crystal & case & theory & remark & result \\
\hline
a-In–Ga–Zn–O with cation ratio In:Ga:Zn = 1:3:6 & O atom (of a hydroxyl; neighbours Zn at 1.94 Å (which has 4 O), Zn at 2.03 Å (5 O), Zn at 2.07 Å (4 O); H at 1.020 Å; 1.02 Å from the defect) at interstitial H (charge +1; as a hydroxyl; nearest metals Zn at 2.2 Å, Zn at 2.4 Å, Zn at 2.4 Å, Ga at 2.6 Å and Zn at 2.8 Å), 1 eV broadening, energies calibrated against the measured ZnO peak & r2SCAN with a full core hole & such values missed their lab check; a learned potential made the glass; includes a lasting rearrangement of the glass & rising-edge energy at 0.25 Mb in the O K-edge absorption spectrum 533.83 eV; intensity-weighted mean energy of the O K-edge absorption (528–548 eV) 539.62 eV; O K-edge XAS peak position (only peak) 539.2 eV \\
a-In–Ga–Zn–O with cation ratio In:Ga:Zn = 1:1:4 & O atom (neighbours Zn at 1.93 Å (which has 4 O), Zn at 1.94 Å (4 O), Zn at 1.94 Å (4 O), In at 2.16 Å (6 O)), defect-free, melt-quenched sample 2, broadened by 1 eV, energy scale aligned to the experimental peak of ZnO & r2SCAN with a full core hole & such values missed their lab check; a learned potential made the glass & rising-edge energy at 0.25 Mb in the O K-edge absorption spectrum 532.23 eV; intensity-weighted mean energy of the O K-edge absorption (528–548 eV) 539.00 eV; position of the 1st of 4 absorption peaks at the O K edge 534.7 eV; energy of the 2nd of 4 maxima in the oxygen K-edge X-ray absorption spectrum 536.7 eV; O K-edge XAS peak energy E_peak (3rd of 4) 538.0 eV; location of the 4th of 4 maxima in the O K-edge absorption cross-section 541.6 eV \\